Task: estimate the r2SCAN result for Cs3SrNp2O9 (P-3m1).
Answer: magnetization M 0.00 μ_B/atom

Task: estimate the r2SCAN result for AcZnSbO5 (C2/c).
Answer: n-type DOS effective mass 0.32 m_e, N_c at 300 K 4.6e+18 cm^-3, gap to the next-higher conduction band 2.68 eV, effective hole mass 2.4 m_e, effective hole mass for density of states calculations 6.1 m_e and effective density of states for holes at T = 300 K 3.7e+20 cm^-3

Task: estimate the r2SCAN result for GdCuO3 (Pnma).
Answer: C44 83.9 GPa, C55 59.6 GPa and C66 73.0 GPa

Q: What does r2SCAN give for RhAg2Zn3 (Cmmm)?
A: The ε_2^inter(3 eV) is 10 and the ε_2^inter(5 eV) is 5.9.

Task: estimate the r2SCAN result for BaZnGa (C2/m).
Answer: elastic shear modulus 15.9 GPa, Young modulus 41.0 GPa, transverse contraction ratio 0.29, density 5.55 g/cm³, modulus of hydrostatic compression 31.5 GPa and universal anisotropic index 3.2

Task: estimate the r2SCAN result for YNi2Al2 (P4/nmm).
Answer: real permittivity ε′ at 633 nm -7.6 and imaginary part of the dielectric function at 633 nm 15

Q: What does r2SCAN give for MnCoB (Pnma)?
A: The 3d-projected electron count per Mn site in the occupied bands is 5.7, the centroid of the occupied Mn 3d PDOS (E_F = 0) is -2.78 eV, the 3d-projected electron count per Co site in the occupied bands is 7.7, the centroid of the occupied Co 3d PDOS (E_F = 0) is -3.02 eV, the 2p-projected electron count per B site in the occupied bands is 2.8 and the centroid of the occupied B 2p PDOS (E_F = 0) is -4.38 eV.

Q: What does r2SCAN give for Mn6Co5Ge (Cmmm)?
A: The 4p-projected electron count per Ge site in the occupied bands is 3.4 and the centroid of the occupied Ge 4p PDOS (E_F = 0) is -4.20 eV.

Task: estimate the r2SCAN result for SrAg2AuIn (Imm2).
Answer: N(E_F) including spin-orbit coupling 0.33 per eV per atom

Task: estimate the r2SCAN result for Mg6CrN5 (P63/mcm).
Answer: Cr NQCC (absolute value) 30.7 MHz and maximum chromium nuclear quadrupole resonance (NQR) frequency 16.8 MHz

Task: estimate the r2SCAN result for BaCuScSeS2 (Cmcm).
Answer: convex hull distance ΔE_hull 27 meV per atom, E_coh 4.88 eV/atom and density 4.76 g/cm³

Task: estimate the HSE06 result for Sb6O5F8 (P1).
Answer: computed bandgap energy 4.33 eV

Task: estimate the r2SCAN result for Sc12Ni6P (Im-3).
Answer: average Bader volume of Sc 13.9 Å^3, average Bader volume of Ni 23.9 Å^3 and average Bader volume of P 34.2 Å^3

Task: estimate the r2SCAN result for TaNb (Cmmm).
Answer: ε_2^inter(3 eV) 19 and ε_2^inter(5 eV) 20

Q: What does r²SCAN+rVV10 shifted to the HSE06 gap give for CaB5O8(OH)·H2O (P21/c)?
A: The zero-frequency electronic refractive index is 1.56, the high-frequency dielectric constant is 2.45, the index of refraction at 589 nm is 1.57, the Δn(λ → ∞) is 0.059, the birefringence (λ = 589 nm) is 0.060 and the ν_d is 87.

Q: What does r2SCAN give for ScAuZn4 (P6/mmm)?
A: The color coordinate L* is 79, the a* is 6, the CIELAB b* is 0.00 and the CIELAB chroma C* is 6.